First-principles data

## A15 Ti3Sb, bismuth substitutional on antimony, 1 out of 8
PET-MAD-S 1.6 (machine-learned potential) results
energy of substitution: 0.9 eV

## Cu6Hg3As4S12 [R3], O substituting for S (site 4 of 4), 1 in 12
BLYP results
remark: doubtful: it includes the strain energy of another functional's geometry
energy of substitution: -0.8 eV

## trigonal WNbS3Te [P3m1], selenium substitutional on sulfur (site 1 of 3), 1 out of 12
DFT (PBEsol) results
remark: doubtful: it includes the strain energy of another functional's geometry
energy of substitution: 0.7 eV

## GaP [P3m1], Zn substituting for Ga, 1 in 18
DFT-LDA results
remark: doubtful: it includes the strain energy of another functional's geometry
energy of substitution: 0.7 eV